Computed values

NiMnAl2O6 in R3, (10-17) surface | r2SCAN+U (remark: may be polar) | specific surface energy: 1.67 J m⁻²
(011̄5)-oriented ordered OsGe₀.₂₅Si₀.₇₅ surface in R3̄m, rhombohedral | r²SCAN | work function φ: 4.84 eV
Sc4AlN3 in Cmcm, (001) surface | r²SCAN | work function φ: 2.91 eV
VSbO₅ in Pnma, orthorhombic | r2SCAN+U+rVV10 | formation energy: -1.92 eV/atom
Ca3Y2GeS4 in C2/m | r²SCAN | V/N: 23.3 Å3/atom
CuCo₇(TeO₄)(SO₄)₇ in P1, triclinic | r2SCAN+U | largest atomic magnetic moment: 2.63 Bohr magnetons | magnetization: 0.00 T | lowest energy among non-FM spin configurations, referenced to FM: -8 meV per magnetic atom
PtGa₅Al₃O₁₄ in P1, triclinic | r²SCAN | calculated band gap: 2.58 eV
AgNiO2 in P1 | r²SCAN (remark: the magnetic order is undecided) | net spin moment: 0.10 μB per atom
HgMnTeO₆ in P3̄1c, trigonal | r2SCAN+U | V/N: 12.3 Å3/atom
GaVSi22O48 in C2 | r²SCAN | formation energy: -2.94 eV/atom
Ga₅V₄O₁₆(PO₄)·H₂O in P1, triclinic | r²SCAN | separation between the STH level and the top of the valence band: 2.96 eV | self-trapped hole (STH) binding energy: 1.55 eV | STH level depth on oxygen: 2.96 eV
ThAl2Ge2 in P-3m1, (01-11) surface | r²SCAN | specific surface energy: 0.71 J m⁻²
LiSiSe₂ in P2/c, monoclinic | r2SCAN+rVV10 | rigidity modulus: 19 GPa | tensile modulus: 47 GPa
Sr₇Ru₁₂O₃₆(O₂)₂ in P1̄, triclinic | HSE | calculated direct band gap: 1.87 eV
LiMg₇Sn₃VO₁₆ in P2, monoclinic | r²SCAN | V/N: 11.2 Å3/atom
Ca₈Ni₁₅O₂₀(PO₆)(O₂)₇ in Pm, monoclinic | r2SCAN+U (remark: the magnetic order is undecided) | largest atomic magnetic moment: 1.59 Bohr magnetons | magnetization: 0.00 T | magnitude of the spin polarisation P at the Fermi energy: 5 % | lowest energy among non-FM spin configurations, referenced to FM: -3 meV per magnetic atom
Ba24Sb7(BO3)8F in Cm | HSEsol | calculated band gap: 0.76 eV
B2 CoGa in Pm-3m | GGA-PBEsol | bulk modulus B_0: 202 GPa
(111)-oriented Ac₂Th₂O₇ surface in Fd3̄m, cubic | r2SCAN+rVV10 (remark: may be polar) | specific surface energy: 1.30 J m⁻²
(0001)-oriented 2H-chromium disulfide surface | r2SCAN+rVV10 | IP: 6.31 eV
PtZn₃ in I4/mmm, tetragonal | r2SCAN+rVV10 | net spin moment: 0.00 μB per atom
(111)-oriented Sc₂BO surface in Cmcm, orthorhombic | r²SCAN | work function φ: 2.83 eV
SnGeO2F4 in P-1 | HSE | calculated direct band gap: 4.85 eV | bandgap calculated with spin–orbit coupling (SOC): 4.77 eV
CuIn₃Se₅ in Pm, monoclinic, neutral copper vacancy defect (v_Cu) | r2SCAN+rVV10 | M_tot(with vacancy) − M_tot(pristine): 0.00 Bohr magnetons
PtGe (platinum monogermanide) in P6₃/mmc, hexagonal, isolated As impurity | r²SCAN | solution enthalpy ΔH_sol of arsenic: 0.03 eV | enthalpy of solution of As at saturation: 0.62 eV | volume change per As solute atom: 1.5 Å^3 | excess of the dissolution enthalpy at saturation over its element-referenced value: 0.59 eV
KNaSr₃Ir₈Si₈ in I4mm, tetragonal | r²SCAN | V/N: 19.0 Å3/atom
(0001)-oriented D019 WCo₃ surface in P6₃/mmc, hexagonal | r²SCAN (remark: on (0001), next to Co and W) | energy of dissociatively adsorbed NH₃ with adjacent fragments, using the r²SCAN functional: -1.54 eV
(202̄1)-oriented TbIr₃B₂ surface in P6/mmm, hexagonal | r²SCAN | specific surface energy: 2.04 J m⁻²
LiNbO3-type zinc metagermanate | r²SCAN | net spin moment: 0.00 μB per atom
Zr₄CN₃ in R3̄m, rhombohedral, neutral nitrogen vacancy defect (v_N), N-rich regime | r²SCAN | E_f: 3.44 eV
Al₁₂Hf₃₅N₂₅ in C2/m, monoclinic | r²SCAN | bulk modulus B_0: 200 GPa
Mg₂Ti₃Nb₄N₉ in Fm3̄m, cubic | r²SCAN | theoretical density: 6.26 g/cm³ | E_compound − E_competing phases: 157 meV per atom | cohesive energy: 6.23 eV/atom | electronic DOS g(E_F): 0.43 per eV per atom